Computed values

trigonal MgZnSe<sub>2</sub> [P3m1], (0001) biaxial strain, ε<sub>∥</sub> = +2.4%, ε<sub>⊥</sub> = 0 | DFT-PBE | min. optical phonon freq. at Γ (imag. as negative) 58.17 cm^-1
monoclinic In<sub>2</sub>CrMnO<sub>6</sub> [P2<sub>1</sub>/c] | PBE+U | net magnetization 0.7 μB per atom